Simulation summary

| formula | space group | case | functional | remark | result |
|---|---|---|---|---|---|
| In4RaSe7 | P31 | - | r2SCAN | - | formation energy -1.0 eV/atom |
| Be3Cu2Te4 | P-4m2 | (101) slab | r2SCAN+rVV10 | may be polar | surface energy 0.4 J/m2 |
| Zr5Al3C | P63/mcm | - | r2SCAN | - | volume 19 Å³/atom |
| Be3ZnTe4 | P-43m | - | r2SCAN | - | Debye mean of the sound speeds 2.92 km/s; highest sound speed in any direction 4.75 km/s; lowest sound speed in any direction 2.26 km/s; acoustic impedance of a polycrystal 23.4 MRayl; least lattice thermal conductivity at 300 K by Cahill's model 0.61 W/(m K) |
| Ti4Sc7N12 | P1 | - | r2SCAN | - | density 4.41 g/cm³; energy above competing phases 32 meV/atom; cohesive energy 6.53 eV/atom; states at Fermi level 0.13 per eV per atom |
| V3Fe2NaO8 | P43212 | - | r2SCAN+U | - | density 4.58 g/cm³; energy above competing phases 22 meV/atom |
| SnZnNa2S4 | Pc | - | r2SCAN+rVV10 | - | density 3.06 g/cm³; energy above competing phases 58 meV/atom; cohesive energy 3.43 eV/atom |
| Pd3MgO4 | Pm-3n | - | HSE06 | - | formation energy -1.0 eV/atom |
| VNb2O4 | Pnnm | - | Meep, on r2SCAN+U with the gap of HSE06 | - | wire-grid extinction ratio at 365 nm 20.1 dB; wire-grid transmittance at 365 nm 70 % |
| Mo3Zr3Sb4Te10 | R3m | - | r2SCAN+rVV10 | - | volume 24 Å³/atom |
| TiTcRuZn | F-43m | - | r2SCAN | - | volume 14 Å³/atom |
| Pd3NiSi4 | P21/m | - | r2SCAN | - | bulk modulus 167 GPa |
| SnRuSc2 | Fm-3m | - | r2SCAN | - | largest atomic moment 0.65 μB; magnetisation 0.00 T; size of the spin polarisation at Fermi level 0.00 %; lead of parallel spins over the best other order -9.1 meV per magnetic atom |
| NiRaO3 | P4mm | - | r2SCAN | - | largest atomic moment 0.50 μB; magnetisation 0.00 T; size of the spin polarisation at Fermi level 84 %; lead of parallel spins over the best other order 11 meV per magnetic atom |
| Ge4Te3S | R-3m | - | r2SCAN+rVV10 | - | formation energy -0.1 eV/atom |
| CuSeCl5 | C2 | temperature: 300, bands: hse06, carriers: electrons, doping: 19 | phonons at Γ and the response to a field (r2SCAN+U+rVV10) | - | static permittivity, as AMSET was given it 13.2; polar phonon's effective energy 31 meV |